First-principles data

compound & space group & functional & bulk modulus K [GPa] \\
\hline
trigonal BeZnSeTe & P3m1, No. 156 & SevenNet-l3i5 (machine-learned potential) & 52 \\
CsKZn2As2 & P-3m1 & PET-OMat-S (machine-learned potential) & 27 \\
tetragonal InNi3Y2Ge4 & P-4m2, No. 115 & MACE-MPA-0 (machine-learned potential) & 103 \\
monoclinic TiZrV2Si4 & Pm, No. 6 & PET-OMAD-S (machine-learned potential) & 156 \\
LaPt3B & P4mm & PBEsol & 186 \\
tetragonal LaKCl4 & P4/mmm, No. 123 & BEEF-vdW & 28 \\
CaTi2In4 & I4/mmm & HISS & 76 \\
Ru3Ir2Co2 & R-3m & MACE-MPA-0 (machine-learned potential) & 285 \\